Compound	System	Method	Remark	Relaxation energy in charge state +1, from the equilibrium geometry of charge state 0 [eV]	S (q = +1, from the q = 0 geometry)	Effective mode energy in charge state +1, one-dimensional +1/0 configuration coordinate [meV]	Relaxation energy in charge state 0, from the equilibrium geometry of charge state +1 [eV]	S (q = 0, from the q = +1 geometry)	Effective mode energy in charge state 0, one-dimensional +1/0 configuration coordinate [meV]
c-elemental silicon	Pt_Si–Sb_Si pair, μ_tot(q = +1) = 0 μB, μ_tot(q = 0) = 1 μB	HISS	such values missed their lab check	0.16	8.9	18	0.15	8.7	18